First-principles data

Formula & Case & Method & Remark & Nearest-neighbour distance from the molecule's Al to surface O [Å] & net QTAIM (Bader) charge of the adsorbed species [e] \\
\hline
methylated amorphous SiO2 (a model of SiOCH), with 2.8 Si-CH3 and 1.4 OH per nm² & triethylaluminium adsorbed, 1.45 nm² cell & r2SCAN+rVV10 & one patch of a glass that a learned potential made; the slab may have a lower form & 2.02 & 0.03 \\